r2SCAN meta-GGA run on Nb5W3 [P4/mmm] finished: magnetization M = 0.0 μB per atom
r2SCAN meta-GGA run on Mo15 Se19 [No. 167] finished: rigidity modulus = 17 GPa, Young's modulus = 45 GPa
r2SCAN+U run on As2 Cu2 Mn1 O8 (001) [No. 2] finished: γ_surf = 0.5 J m-2
r2SCAN meta-GGA run on Al1 Cr3 Mn2 S8 [No. 166] finished: magnetization M = 0.0 μB per atom
r2SCAN+rVV10 run on Ca6Zn23 [Fm-3m] (remark: the magnetic order is undecided) finished: magnetization M = 0.0 μB per atom
r2SCANh run on Li2NiO2 [P-3m1], neutral O vacancy finished: vacancy-induced change in total magnetic moment = 0.00 μB
r2SCAN meta-GGA run on N11 Nd3 Si6 [No. 100] finished: density = 5.08 g cm⁻³, E_compound − E_competing phases = -48 meV per atom
r2SCAN meta-GGA run on La1 Ni6 Si4 [No. 187] finished: magnetization M = 0.0 μB per atom
r2SCAN meta-GGA run on Cu1 Si1 Ti1 [No. 62] finished: r.m.s. velocity on the Fermi surface = 2.56 10⁵ m/s, plasma frequency for light polarized along a = 3.21 eV, plasma energy along the b direction = 2.29 eV, plasma frequency for light polarized along c = 2.39 eV
r2SCAN meta-GGA run on Co4 Fe3 (110) [No. 139] finished: electron work function = 4.9 eV
r2SCAN meta-GGA run on O1 Ru1 Zr3 [No. 63], interstitial N finished: ΔV_rel(N_i) = 5.6 Å3, net cell magnetic moment change ΔM for one added N atom = 0.00 μB
DD-r2SCANH with spin-orbit coupling run on K1 Mg1 Sb1 Te3 [No. 11] finished: computed bandgap energy = 1.5 eV
r2SCAN meta-GGA run on Fe3 Ge2 Zr1 [No. 191] finished: incompressibility = 148 GPa
r2SCAN+rVV10 run on Cu2 Ga1 Pd1 [No. 216] finished: volume = 13 A^3/atom
r2SCAN meta-GGA run on Al1 Ba4 Si3 [No. 25], interstitial C (remark: with the framework broken) finished: E_b of one added C atom = -0.52 eV
BEEF-vdW run on Ca1 Pd1 Zn1 [No. 62] finished: magnetization M = 0.0 μB per atom
the study of a defect (r2SCAN+rVV10, against HSE06's band edges) run on S1 Se1 Si1 [No. 14], interstitial Ga finished: defect formation energy E_f (E_F at midgap, most favorable chemical potentials) = 1.85 eV, midgap interstitial formation energy E_form relative to the elemental phase = 1.24 eV
r2SCAN meta-GGA run on NaScS2 [R-3m] finished: ΔH_f = -2.0 eV/atom
r2SCAN+U+rVV10 run on cobalt thiocyanate (Co(SCN)₂) [No. 12] finished: magnetization M = 0.0 μB per atom
r2SCAN meta-GGA run on Ga4 Ni1 Tb1 [No. 63] (remark: 4f moments left out) finished: magnetization M = 0.0 μB per atom
r2SCAN meta-GGA run on parkerite-type Pd₃Bi₂Se₂ finished: ΔH_f = -0.4 eV/atom
DFT (PBEsol) run on Ge2 Nd2 Zn15 [No. 166] finished: rigidity modulus = 47 GPa, Young's modulus = 121 GPa
r2SCAN+U run on Li2 Ni3 O8 Sn1 [No. 12] finished: ΔH_f = -1.4 eV/atom
r2SCAN meta-GGA run on ordered Hf₀.₁₂₅Zr₀.₈₇₅N [No. 225] finished: incompressibility = 266 GPa